compound, space group, system, method, remark, total magnetization of the cell [μB], max. atomic spin moment ms [μB]
Cd6ZnS2Se5, R3m, "neutral Cd vacancy (site 1 of 6), 42-atom cell", PBEsol, "doubtful: the moment doesn't fit the electron count, so bands are partly filled on this k-mesh", 0.636, 0.082